Within r2SCAN molecular dynamics, the recoil ejection of F from the surface of rearranged form of bare monoclinic HfO2(001), then modified (O replaced by 2 F: 5.7 per nm²) (kick along the outward normal to the F atom, which has 1 F-Hf bond to the surface and is outermost, 1.06 nm² cell at 0 K, one trajectory after a recoil of 8.017 eV) (remark: the fragment may still share charge with the slab where its flight was stopped) is found to have a magnetic moment within the F's atomic spheres (at 6.17 fs) of 0.00 μB, a magnetic moment within the F's atomic spheres (at 13.24 fs) of 0.00 μB, a magnetic moment within the F's atomic spheres (at 20.08 fs) of 0.00 μB, a magnetic moment within the F's atomic spheres (at 29.55 fs) of 0.00 μB, a magnetic moment within the F's atomic spheres (at 40.37 fs) of 0.00 μB and a magnetic moment within the F's atomic spheres (at 50.21 fs) of 0.34 μB.
Within r2SCAN molecular dynamics, the recoil ejection of F from the surface of initially bare diamond(100), with symmetric dimers (2×1), then modified (added F: 2.0 per nm²) (kick along the outward normal to the F atom, which has 1 F-C bond to the surface and is outermost, 1.01 nm² cell at 0 K, one trajectory after a recoil of 5.804 eV) is found to have a magnetic moment within the F's atomic spheres (at 7.44 fs) of 0.00 μB, a magnetic moment within the F's atomic spheres (at 17.06 fs) of 0.00 μB, a magnetic moment within the F's atomic spheres (at 30.3 fs) of 0.46 μB and a magnetic moment within the F's atomic spheres (at 45.85 fs) of 0.54 μB.